{"compound": "beta-silicon nitride", "system": "C incorporated on the Si sublattice complexed with Hf incorporated on the Si sublattice, net magnetization 0 μB (q = -2), 1 μB (q = -3)", "method": "HISS", "remark": "it has rearranged away from the named sites; such values missed their lab check", "E_em^vert (e⁻ capture, initial q = -2) [eV]": 0.49, "vertical excitation energy from the defect level to the CBM, initial charge state -3 [eV]": 2.41, "vertical emission energy for radiative hole capture at charge state -3 [eV]": 4.21, "vertical hole photoionization energy of the defect in charge state -2 [eV]": 6.14}
{"compound": "4H-silicon carbide", "system": "Mg incorporated on the Si sublattice complexed with a Si-on-C antisite defect, on the quasi-cubic site of C and the quasi-cubic site of Si, net spin 1 μB at charge -1 and 0 μB at charge -2", "method": "HISS", "remark": "the pair isn't bound at some charges; such values missed their lab check", "E_em^vert (e⁻ capture, initial q = -1) [eV]": 0.59, "vertical excitation energy from the defect level to the CBM, initial charge state -2 [eV]": 1.33, "vertical emission energy for radiative hole capture at charge state -2 [eV]": 2.35, "vertical hole photoionization energy of the defect in charge state -1 [eV]": 3.09}
{"compound": "monoclinic hafnium oxide", "space_group": "P21/c", "system": "Ti incorporated on the Hf sublattice complexed with a missing O atom, oxygen site having 3 hafnium neighbours, mean distance 2.08 Å, excess of spin-up over spin-down worth 0 μB at charge +2 and 1 μB at charge +1", "method": "r²SCAN", "remark": "such energies were too low in their lab check", "E_em^vert (e⁻ capture, initial q = +2) [eV]": 1.14, "vertical excitation energy from the defect level to the CBM, initial charge state +1 [eV]": 2.97}